Simulation summary

We ran r2SCAN meta-GGA on a (110)-oriented surface of Mo₃Ti₅ in P4/mmm (4.5 Å slab) and found that its density of states within about 0.2 eV of the Fermi energy is 1.063 states/eV per atom.
When Hf replacing W (Hf_W) in MoP₃TaW in R3 (1 of 4 replaced) is calculated with HSE06 hybrid DFT, the substitution energy is -1.67 eV.
When the (110) surface of Nb3Cr in Fm-3m (9.0 Å film) is calculated with SOGGA, the density of states within about 0.2 eV of the Fermi energy is 1.118 states/eV per atom.
When Ni replacing C (Ni_C) in copper(I) tetracyanoborate in P4̄3m (1 of 16 replaced) is calculated with HSE06 hybrid DFT, the calculated widest gap in the density of states around EF is 2.603 eV, the calculated energy gap between occupied and unoccupied states is 2.603 eV, the net spin magnetic moment per cell is 2 μ_B and the largest single-site spin moment (m_max) is 0.824 μ_B.
When a neutral Ir vacancy in Ti3Ir2Pd in P4/mmm (24-atom cell) is calculated with r2SCAN meta-GGA, the average displacement of first-nearest-neighbor atoms away from the defect site is -0.041 angstrom and the maximum host-atom displacement Δr_max is 0.196 angstrom.
We ran DFT-LDA on neutral Zr on the Mo site (Zr_Mo) in C15 Mo₂Zr (24-site supercell) and found that its density of states within about 0.4 eV of the Fermi energy is 0.719 states/eV per atom.
We ran PET-OMAD-S (machine-learned potential) on Pt8AgPd3Ge4 in Cm and found that its vt (polycrystal) is 1.704 km/s and its Debye temperature ΘD from the average sound velocity is 232.1 K.
We ran DFT (PBEsol) on N replacing O (N_O) (site 4 of 5) in O₆Ta₂Ti in C2/m (x_N = 8.33%) and found that its density of states within about 0.4 eV of the Fermi energy is 0.485 states/eV per atom, its DOS spin polarization near EF is 9.01 %, its net spin magnetic moment per cell is 0.751 μ_B and its largest single-site spin moment (m_max) is 0.323 μ_B.